Computed values

1. Ga-Zn-O in the amorphous phase (Ga:Zn at. ratio 1:5), O atom (neighbours Zn at 2.00 Å (which has 4 O), Zn at 2.01 Å (4 O), Zn at 2.05 Å (4 O), Zn at 2.06 Å (4 O); 2.86 Å from the defect) at an O vacancy (charge +2; the missing O was bonded to 1 Ga and 3 Zn; nearest metals Zn at 2.2 Å, Zn at 2.4 Å, Zn at 2.8 Å, Ga at 2.9 Å and Ga at 3.1 Å): LAK with a full core hole on r²SCAN geometries (remark: such values missed their lab check; a learned potential made the glass; includes a lasting rearrangement of the glass) shift of the onset of the O K-edge absorption (relative to the same atom without the defect) 0.01 eV, shift of the centroid of the O K-edge absorption (relative to the same atom without the defect) -0.13 eV
2. Ru (P63/mmc), randomly placed Ta atoms on Ru sites, 3.1 per 100 lattice sites: DFT (PBEsol) density 12.9 g/cm³, volume change from the perfect crystal with as many sites (uncertain by 0.5 points or more) 0.9 %